Calculated properties

According to r2SCAN+U shifted to the HSE06 gap, CaMnTeO6 (space group P312) has an onset of direct absorption at 1 per μm of 4.37 eV, a theoretical onset above band gap of 0.14 eV, an onset of direct absorption at 10 per μm of 4.49 eV, a direct absorption at 589 nm of 0.00 per μm and an efficiency of an ideal solar cell 0.5 μm thick by direct absorption of 0.0 %.
According to r2SCAN shifted to the HSE06 gap, Au1 Li4 Na1 O4 (space group C2/m, monoclinic) has an onset of direct absorption at 1 per μm of 3.83 eV, a theoretical onset above band gap of 0.40 eV, an onset of direct absorption at 10 per μm of 4.32 eV, a direct absorption at 589 nm of 0.00 per μm and an efficiency of an ideal solar cell 0.5 μm thick by direct absorption of 0.5 %.
According to r2SCAN+rVV10 shifted to the HSE06 gap, O8 Re1 Sc1 W1 (space group P3m1, trigonal) has an onset of direct absorption at 1 per μm of 4.81 eV, a theoretical onset above band gap of 0.10 eV, an onset of direct absorption at 10 per μm of 5.41 eV, a direct absorption at 589 nm of 0.00 per μm and an efficiency of an ideal solar cell 0.5 μm thick by direct absorption of 0.0 %.
According to r2SCAN shifted to the HSE06 gap, Ca1 Cl2 H1 Na1 (space group P4/nmm, tetragonal) has an onset of direct absorption at 1 per μm of 5.28 eV, a theoretical onset above band gap of 0.00 eV, an onset of direct absorption at 10 per μm of 6.21 eV, a direct absorption at 589 nm of 0.00 per μm and an efficiency of an ideal solar cell 0.5 μm thick by direct absorption of 0.0 %.
According to r2SCAN shifted to the HSE06 gap, Bi1 Ca1 O3 (space group R3, rhombohedral) has an onset of direct absorption at 1 per μm of 3.02 eV, a theoretical onset above band gap of 0.20 eV, an onset of direct absorption at 10 per μm of 3.02 eV, a direct absorption at 589 nm of 0.00 per μm and an efficiency of an ideal solar cell 0.5 μm thick by direct absorption of 2.1 %.
According to r2SCAN shifted to the HSE06 gap, In1 Na1 O1 S1 (space group Pmc2₁, orthorhombic) has an onset of direct absorption at 1 per μm of 3.24 eV, a theoretical onset above band gap of 0.07 eV, an onset of direct absorption at 10 per μm of 3.84 eV, a direct absorption at 589 nm of 0.00 per μm and an efficiency of an ideal solar cell 0.5 μm thick by direct absorption of 2.6 %.
At the r2SCAN shifted to the HSE06 gap level, CaV₂O₆ (calcium metavanadate) (space group C222, orthorhombic) shows an onset of direct absorption at 1 per μm of 4.20 eV, a theoretical onset above band gap of 0.13 eV, an onset of direct absorption at 10 per μm of 4.72 eV, a direct absorption at 589 nm of 0.00 per μm and an efficiency of an ideal solar cell 0.5 μm thick by direct absorption of 0.0 %.
At the r2SCAN shifted to the HSE06 gap level, F6 Ge1 In1 Tl1 (space group P3m1, trigonal) shows an onset of direct absorption at 1 per μm of 4.77 eV, a theoretical onset above band gap of 0.11 eV, an onset of direct absorption at 10 per μm of 5.12 eV, a direct absorption at 589 nm of 0.00 per μm and an efficiency of an ideal solar cell 0.5 μm thick by direct absorption of 0.0 %.
According to r2SCAN+rVV10 shifted to the HSE06 gap, Cs3KAg2H6 (space group P-3m1) has an onset of direct absorption at 1 per μm of 3.44 eV, a theoretical onset above band gap of 0.35 eV, an onset of direct absorption at 10 per μm of 3.74 eV, a direct absorption at 589 nm of 0.00 per μm and an efficiency of an ideal solar cell 0.5 μm thick by direct absorption of 1.3 %.
At the r2SCAN shifted to the HSE06 gap level, SrPO₃F (strontium monofluorophosphate) (space group P2₁/c, monoclinic) shows an onset of direct absorption at 1 per μm of 8.30 eV, a theoretical onset above band gap of 0.86 eV, an onset of direct absorption at 10 per μm of 9.27 eV, a direct absorption at 589 nm of 0.00 per μm and an efficiency of an ideal solar cell 0.5 μm thick by direct absorption of 0.0 %.
According to r2SCAN shifted to the HSE06 gap, Ba3P3O10Br (space group P212121) has an onset of direct absorption at 1 per μm of 6.92 eV, a theoretical onset above band gap of 0.18 eV, an onset of direct absorption at 10 per μm of 7.55 eV, a direct absorption at 589 nm of 0.00 per μm and an efficiency of an ideal solar cell 0.5 μm thick by direct absorption of 0.0 %.
At the r2SCAN+rVV10 shifted to the HSE06 gap level, (C3H5ON2)(NO3) (space group Cc) shows an onset of direct absorption at 1 per μm of 5.33 eV, a theoretical onset above band gap of 0.10 eV, an onset of direct absorption at 10 per μm of 5.62 eV, a direct absorption at 589 nm of 0.00 per μm and an efficiency of an ideal solar cell 0.5 μm thick by direct absorption of 0.0 %.
According to r2SCAN+U shifted to the HSE06 gap, Li2 Ni1 O8 Sn3 (space group R3̄m, rhombohedral) has an onset of direct absorption at 1 per μm of 4.76 eV, a theoretical onset above band gap of 1.21 eV, an onset of direct absorption at 10 per μm of 5.23 eV, a direct absorption at 589 nm of 0.00 per μm and an efficiency of an ideal solar cell 0.5 μm thick by direct absorption of 0.0 %.
At the r2SCAN shifted to the HSE06 gap level, CsTmP₄O₁₂·6H₂O (space group C2/c, monoclinic) (remark: 4f levels left out) shows an onset of direct absorption at 1 per μm of 8.11 eV, a theoretical onset above band gap of 0.66 eV, an onset of direct absorption at 10 per μm of 9.12 eV, a direct absorption at 589 nm of 0.00 per μm and an efficiency of an ideal solar cell 0.5 μm thick by direct absorption of 0.0 %.
According to r2SCAN+rVV10 shifted to the HSE06 gap, Ba1 Cl8 Ge1 Pb2 (space group P2/m, monoclinic) has an onset of direct absorption at 1 per μm of 4.40 eV, a theoretical onset above band gap of 0.15 eV, an onset of direct absorption at 10 per μm of 4.74 eV, a direct absorption at 589 nm of 0.00 per μm and an efficiency of an ideal solar cell 0.5 μm thick by direct absorption of 0.0 %.
According to r2SCAN+rVV10 shifted to the HSE06 gap, C₄H₆BF₄LiO₂ (space group P2₁2₁2₁, orthorhombic) has an onset of direct absorption at 1 per μm of 7.49 eV, a theoretical onset above band gap of 0.01 eV, an onset of direct absorption at 10 per μm of 7.76 eV, a direct absorption at 589 nm of 0.00 per μm and an efficiency of an ideal solar cell 0.5 μm thick by direct absorption of 0.0 %.
At the r2SCAN shifted to the HSE06 gap level, Cu1 Ga1 Mg2 S4 (space group I4̄2m, tetragonal) shows an onset of direct absorption at 1 per μm of 3.06 eV, a theoretical onset above band gap of 0.10 eV, an onset of direct absorption at 10 per μm of 3.66 eV, a direct absorption at 589 nm of 0.00 per μm and an efficiency of an ideal solar cell 0.5 μm thick by direct absorption of 4.0 %.
At the r2SCAN+rVV10 shifted to the HSE06 gap level, C6H4CdN2O4S3 (space group P212121) shows an onset of direct absorption at 1 per μm of 4.11 eV, a theoretical onset above band gap of 0.17 eV, an onset of direct absorption at 10 per μm of 4.13 eV, a direct absorption at 589 nm of 0.00 per μm and an efficiency of an ideal solar cell 0.5 μm thick by direct absorption of 0.0 %.
At the r2SCAN shifted to the HSE06 gap level, Ag2 Dy1 O4 Tb1 (space group P3̄m1, trigonal) (remark: 4f levels left out) shows an onset of direct absorption at 1 per μm of 4.64 eV, a theoretical onset above band gap of 0.86 eV, an onset of direct absorption at 10 per μm of 4.71 eV, a direct absorption at 589 nm of 0.00 per μm and an efficiency of an ideal solar cell 0.5 μm thick by direct absorption of 0.0 %.
At the r2SCAN+U shifted to the HSE06 gap level, FrMgCoF6 (space group Imma) shows an onset of direct absorption at 1 per μm of 4.18 eV, a theoretical onset above band gap of 0.03 eV, an onset of direct absorption at 10 per μm of 4.49 eV, a direct absorption at 589 nm of 0.00 per μm and an efficiency of an ideal solar cell 0.5 μm thick by direct absorption of 0.0 %.
According to r2SCAN shifted to the HSE06 gap, F2 Li1 O2 V1 (space group P2₁/m, monoclinic) has an onset of direct absorption at 1 per μm of 3.99 eV, a theoretical onset above band gap of 0.47 eV, an onset of direct absorption at 10 per μm of 3.99 eV, a direct absorption at 589 nm of 0.00 per μm and an efficiency of an ideal solar cell 0.5 μm thick by direct absorption of 0.0 %.
According to r2SCAN+rVV10 shifted to the HSE06 gap, C₂H₂AgClN₂S₂ (space group P2₁2₁2₁, orthorhombic) has an onset of direct absorption at 1 per μm of 3.78 eV, a theoretical onset above band gap of 0.27 eV, an onset of direct absorption at 10 per μm of 3.83 eV, a direct absorption at 589 nm of 0.00 per μm and an efficiency of an ideal solar cell 0.5 μm thick by direct absorption of 0.3 %.
At the r2SCAN shifted to the HSE06 gap level, Ga2 Mg1 N4 Si1 (space group I4̄2m, tetragonal) shows an onset of direct absorption at 1 per μm of 4.41 eV, a theoretical onset above band gap of 0.22 eV, an onset of direct absorption at 10 per μm of 5.17 eV, a direct absorption at 589 nm of 0.00 per μm and an efficiency of an ideal solar cell 0.5 μm thick by direct absorption of 0.0 %.
According to r2SCAN+rVV10 shifted to the HSE06 gap, C₁₅H₁₃Cl₃N₃NdO (space group P1̄, triclinic) (remark: 4f levels left out) has an onset of direct absorption at 1 per μm of 3.55 eV, a theoretical onset above band gap of 0.03 eV, an onset of direct absorption at 10 per μm of 3.58 eV, a direct absorption at 589 nm of 0.00 per μm and an efficiency of an ideal solar cell 0.5 μm thick by direct absorption of 1.0 %.